Computed values

| Formula | Space group | System | Theory | Remark | Result |
|---|---|---|---|---|---|
| (La, Sc) co-substituted perovskite CaTiO3 (4 La on Ca sites and 4 Sc on Ti sites per 8 formula units) | - | one quasi-random cell, stress-free, space group P1, pseudocubic axes a ≤ b ≤ c | GGA-PBEsol | not checked against measurements; the perovskite cell's tilts and polarity may come from its cation order | mean bond angle at the anions that join octahedra 151.5 degrees; largest deviation of a cell angle from 90° 1.1 degrees |
| bixbyite indium oxide | Ia-3 | substitutional S impurity at the O site, charge 0, C1 symmetry, local vibrational mode: the only one, mainly a stretch of In-S, in a phonon gap | RPBE at r²SCAN's lattice | its lab check passed, but had no case like this; may lie within the host's longitudinal optical band | harmonic wavenumber 273 cm-1 |
| clean GaN(10-10) | - | ordered monolayer of the thiol C11H24OS (R-SH → RS* + H*, R = 11-hydroxyundecyl, H* on a surface anion), 2.43 molecules per nm², 2 per cell | r²SCAN+rVV10 on rev-vdW-DF2 geometries | not checked against measurements | reaction energy per molecule (from the uncoated surface and the gas, negative if favourable) -3.78 eV |
| a shorted capacitor of polar (Pca21) ZrO2 (001) between W(110) electrodes | - | 8 cation planes thick, bcc W strained to fit the film, abrupt single-domain model, polarization counted from cubic fluorite, with 1/2 N added for each outermost cation at its top interface, polarized toward the top interface | RPBE on r²SCAN+rVV10 geometries | not checked against measurements | shift of the top interface's electron barrier from the stoichiometric interface's -0.43 eV |
| sapphire (alumina) | - | complex formed by a substitutional Y impurity at the Al site and the O self-interstitial, charge 0, atom: O with 1 O at 1.43 Å, 1 Al at 1.72 Å and 1 Y at 2.36 Å, part of the defect | r²SCAN | - | Bader charge of O (ground state) -0.78 e; change in the Bader charge of O (from the perfect crystal) 0.89 e |
| α-quartz SiO2(10-10) with 7.6 vicinal ≡Si-OH per nm² | - | C atom (bonded to 3 H and In; one of 3 alike) of intact adsorbed InMe3, coverage 0.76 per nm² | r²SCAN ΔSCF on r²SCAN+rVV10 geometries | its lab check passed, but had no case like this | core-level C 1s binding energy (from the vacuum level of the adsorbate-free surface, calibrated to one measured line) 288.95 eV |
| the reaction Ru(acac)2(CO)2* → Ru(CH3C(O)CC(CH3)O)(acac)(CO)2* + H* on Al-terminated RuAl(100) precovered with 11.2 H per nm² | - | 1.61 nm² cell, acac: acetylacetonate | harmonic transition-state theory on optB88-vdW//rev-vdW-DF2 | the same calculation in rev-vdW-DF2 missed its lab check on clean surfaces' barriers; the barrier may be far too high, as the path may not begin at the reactant's lowest pose; any barrier to entering the layer is left out; may be too fast, as any rise to the separated fragments isn't counted | log10 of the reaction probability per collision from the gas (300 °C, if the layer doesn't block it) 0.0 |
| hydrogenated amorphous silicon carbonitride (SiCN:H) with 21% H (modelled as Si46N32C26H28) | - | reaction Si-H + H2 → Si-H + H2 of one molecule with one Si-H bond, at one 1.47 Å bond picked for a low transition state, with the attacked Si bonded to 1 H, 2 N and 1 C, and the leaving H to 1 Si | rev-vdW-DF2 on r²SCAN+rVV10 geometries | barely checked against measurements; the glass is a bond-switching model; this glass's gap and easiest reactions may be those of defects; probably about 0.2 eV too low, to judge by coupled cluster on molecules; the highest of 2 saddles; the H passes by way of another atom | transition-state energy (relative to the free gas and the empty glass) 2.11 eV; activation barrier (from the molecule's lowest state beside the bond) 1.23 eV |
| defect complex of C_O and H near the interface of amorphous Al2O3 on amorphous InGa3Zn2O8 | - | 1.0 Å into the amorphous InGa3Zn2O8 from interface 1 | HISS | one site in one model; a metastable level in HSE06; the glass itself may hold the carrier; the passivant doesn't stay bonded at the defect; a nearby site is lower; a lower state of another sort isn't counted; includes a wider rearrangement of the stack; an unsure charge correction; the same calculation in HSE06 missed its lab check | transition level above valence band of amorphous InGa3Zn2O8 (+4/+3) 3.02 eV |
| otherwise H-covered Ge(001)-2×1 | - | reaction AsH3(g) → AsH2* + H* (dissociative adsorption; AsH2 goes to the Ge atom and H to the Sn atom) at the two atoms of one dimer (bare Ge and bare Sn), 2.56 nm² cell | rev-vdW-DF2//r²SCAN+rVV10 | not checked against measurements | adsorption energy before reaction (negative if bound) -0.63 eV; reaction energy (from the separated reactants to the product) -1.16 eV |
| the reaction HCOOH* → COOH* + H* on Mo(321) precovered with 9.0 CO per nm² | - | 1.11 nm² cell | r²SCAN+rVV10//rev-vdW-DF2 | the same calculation in rev-vdW-DF2 missed its lab check on clean surfaces' barriers; the layer has a lower arrangement that the search missed; the layer rearranges into a higher form than its reference, and a lower one may exist; the search may have missed a lower arrangement of the layer; any barrier to entering the layer is left out | energy of the transition state relative to the gas-phase reactant -0.79 eV |
| gas-phase oxidative addition Pt(CH3)2(cod) + HF → PtH(CH3)2(cod)F | - | cod: 1,5-cyclooctadiene | r²SCAN-D4//ωB97X-D3(BJ) | the same calculation in ωB97M-V missed its lab check on transition metals' reaction enthalpies; the path may end in a higher isomer of the product | reaction enthalpy at 298 K 31.2 kJ/mol |